Task: estimate the r²SCAN result for the (101) facet of Sc₂IrIn₈ intermetallic (space group P4/mmm, #123).
Answer: surface energy σ 0.84 J/m²

Q: What does r²SCAN give for the (211) surface of MnFe7 (space group I4/mmm)?
A: The surface energy σ is 2.36 J/m².

Q: What does r²SCAN give for the (110) surface of GdMgSn (space group I4/mmm)?
A: The surface energy σ is 0.98 J/m².

Q: What does PBEsol give for the A15 Ti₃Ir(100) surface?
A: The surface energy σ is 2.34 J/m².

Task: estimate the r²SCAN result for the (011̄1) facet of titanium tantalum indium nitride Ti₃TaIn₂N₂ (space group P3m1, #156).
Answer: surface energy σ 1.64 J/m²

Q: What does r2SCAN+rVV10 give for the monoclinic K₂TeBr₆(012) surface?
A: The surface energy σ is 0.22 J/m².

Task: estimate the r²SCAN result for the (101̄1) facet of nickel zinc phosphide Ni₁₀ZnP₃ (space group P3̄m1, #164) (no spin).
Answer: surface energy σ 1.90 J/m²

Task: estimate the r²SCAN result for the (112̄2) facet of titanium tin oxide Ti₂SnO₆ (space group P3̄1m, #162).
Answer: surface energy σ 1.16 J/m²

Q: What does r²SCAN give for the (310) facet of MnIn₄ intermetallic (space group Im3̄m, #229)?
A: The surface energy σ is 0.78 J/m².

Q: What does r²SCAN give for the (001) facet of Re₂Be intermetallic (space group I4/mcm, #140)?
A: The surface energy σ is 3.97 J/m².

Task: estimate the r²SCAN result for the (121) facet of vanadium nitride V₃N₂ (space group Pmn2₁, #31).
Answer: surface energy σ 2.51 J/m²

Task: estimate the r²SCAN result for the (110) facet of TiTaRu₂ intermetallic (space group Fm3̄m, #225).
Answer: surface energy σ 2.26 J/m²

Q: What does r²SCAN give for the Al(110) surface (space group Fm3̄m, #225)?
A: The surface energy σ is 1.14 J/m².
In the lab, Al (fcc, Fm-3m) shows a mean surface energy of 1.14 J/m².

Q: What does r²SCAN give for the (302) facet of calcium lutetium oxide CaLu₂O₄ (space group Pnma, #62)?
A: The surface energy σ is 1.28 J/m².

Q: What does r2SCAN+rVV10 give for the (100) facet of lead tin telluride PbSnTe₂ (space group P4/mmm, #123)?
A: The surface energy σ is 0.43 J/m².

Q: What does r2SCAN+rVV10 give for the SiTe₂(130) surface (space group Ibam, #72)?
A: The surface energy σ is 0.16 J/m².

Q: What does r2SCAN+rVV10 give for the (001) surface of BiSe2 (space group C2/m)?
A: The surface energy σ is 0.26 J/m².

Q: What does r2SCAN+rVV10 give for the (111) surface of HfOS (space group P213)?
A: The surface energy σ is 1.12 J/m².

Q: What does r2SCAN+rVV10 give for the (201) facet of bismuth indium telluride BiInTe (space group Pnma, #62) (remark: may be polar)?
A: The surface energy σ is 0.50 J/m².

Q: What does r²SCAN give for the (011̄2) facet of FeCo₄Al intermetallic (space group P3m1, #156)?
A: The surface energy σ is 2.33 J/m².

Task: estimate the r²SCAN result for the (001) surface of Pt5AgSi (space group P4/mmm).
Answer: surface energy σ 1.59 J/m²

Task: estimate the r²SCAN result for the orthorhombic Fe₃B(210) surface (space group Pnma, #62).
Answer: surface energy σ 2.86 J/m²

Task: estimate the r2SCAN+rVV10 result for the (131) facet of FeIr₅ intermetallic (space group Cmmm, #65).
Answer: surface energy σ 2.86 J/m²

Task: estimate the r²SCAN result for the (011) facet of vanadium iron germanide V₁₂FeGe₃ (space group Pmmm, #47).
Answer: surface energy σ 2.32 J/m²

Q: What does r2SCAN+rVV10 give for the SnI₂Br₂(100) surface (space group C2/c, #15)?
A: The surface energy σ is 0.10 J/m².

Task: estimate the PBEsol result for the (105) facet of manganese iron boride MnFe₂B₄ (space group Immm, #71).
Answer: surface energy σ 2.59 J/m²

Q: What does r²SCAN give for the (213) facet of RhPt₃ intermetallic (space group I4/mmm, #139)?
A: The surface energy σ is 2.02 J/m².

Q: What does r²SCAN give for the (103) facet of platinum indium silicide Pt₇InSi₂ (space group I4/mmm, #139)?
A: The surface energy σ is 1.70 J/m².

Task: estimate the r²SCAN result for the (010) facet of niobium gallium germanide NbGaGe (space group Cmcm, #63).
Answer: surface energy σ 1.16 J/m²

Q: What does r²SCAN give for the (011̄2) facet of iridium germanide Ir₂Ge₃ (space group R3̄c, #167)?
A: The surface energy σ is 1.10 J/m².

Task: estimate the r²SCAN result for the (110) facet of Mn₂Pd₃ intermetallic (space group I4/mmm, #139).
Answer: surface energy σ 1.67 J/m²

Task: estimate the r2SCAN+rVV10 result for the (011̄5) facet of bismuth antimonide BiSb (space group R3m, #160).
Answer: surface energy σ 0.45 J/m²